Computed values

compound, symmetry, system, method, remark, result, lab value
PbGe2SSe2, Imm2, at 6 GPa, AK13, doubtful, index of refraction at 589 nm 5.257, -
niobium, -, "+1.6% biaxial strain in (110), no Poisson relaxation", DFT (PBEsol), doubtful: two programs disagree under PBEsol, index of refraction at 589 nm 2.996, unstrained Nb (Im-3m): refractive index 3.03 (at 632.8 nm)
HfS2, P-6m2, -, rev-vdW-DF2, doubtful, index of refraction at 589 nm 2.406; imaginary refractive index (589 nm) 0.987, HfS2 (P-3m1): refractive index 2.49
orthorhombic ZnSn2PbTe4, No. 25, 1.5 GPa, DFT (r2SCAN), doubtful, index of refraction at 589 nm 4.590, -
Mn6BSi2, P-62m, no spin, DFT (PBEsol), -, index of refraction at 589 nm 2.886; index of refraction at 193 nm 1.927; imaginary refractive index (193 nm) 1.994, -
tetragonal In2AgPt3, No. 123, -, DFT (PBEsol), doubtful: two programs disagree under PBEsol, index of refraction at 589 nm 2.811, -
tetragonal Ga2HgCoSr, No. 123, -, DFT (PBEsol), doubtful: two programs disagree under PBEsol, index of refraction at 589 nm 4.034, -
ScSnIO6, P312, -, DFT (PBEsol), doubtful: two programs disagree under PBEsol, index of refraction at 589 nm 3.260; imaginary refractive index (589 nm) 0.462; index of refraction at 193 nm 1.680; imaginary refractive index (193 nm) 1.889, -
orthorhombic BiAlSe, No. 62, -, evGW0@PBEsol, doubtful, index of refraction at 589 nm 3.655; imaginary refractive index (589 nm) 0.415, -
orthorhombic MgSn2O3, No. 31, +2% (001) biaxial strain, MVS, doubtful, index of refraction at 589 nm 2.769, -
orthorhombic WV2C2, No. 36, -, DFT (PBEsol), -, index of refraction at 589 nm 3.070; index of refraction at 193 nm 2.314, -
tetragonal tin selenide, No. 139, -, r2SCAN+rVV10, doubtful, index of refraction at 589 nm 4.569, SnSe (Pnma): refractive index 3.8 (at 589 nm)
tetragonal CuMgSTe, No. 123, 1.5 GPa, DFT (PBEsol), -, index of refraction at 589 nm 1.912; imaginary refractive index (589 nm) 0.776; index of refraction at 193 nm 2.064; imaginary refractive index (193 nm) 2.055, -
monoclinic AlWSe4, No. 12, -, DFT (PBEsol), doubtful: two programs disagree under PBEsol, index of refraction at 589 nm 3.115, -
cubic GeSiO3, No. 221, at the lattice parameters of GeTiO3, hybrid DFT (HSE06), doubtful: two programs disagree under PBEsol, index of refraction at 589 nm 2.406, -
monoclinic SnTl2SeTe, No. 11, at the lattice parameters of K2SnSeTe, r2SCAN50, -, index of refraction at 589 nm 3.014; imaginary refractive index (589 nm) 0.000; index of refraction at 193 nm 1.605; imaginary refractive index (193 nm) 2.379, -